First-principles data

We ran DFT-r2SCAN on CuCoLa2Si4 in Amm2, no. 38 and found that its E_form is -0.69 eV per atom. When LuNiGa5 in P4/mmm (+1.5% biaxial strain in the (001) plane) is calculated with DFT-HSE06, the volume per atom is 17.3 Å3/atom. We ran GW (G₀W₀@r2SCAN) on Bi4Te4SeS in P2/m, no. 10 (uniaxial strain ε = -1.5% along [010]) and found that its computed minimum direct band gap is 0.754 eV. When TiMn2ZnO6 in R3, no. 146 (biaxially strained by +1.5% in the (0001) plane, cell otherwise fixed) is calculated with r2SCAN+rVV10 (remark: doubtful), the hole effective mass mh* harmonically averaged over directions is 3.409 m₀.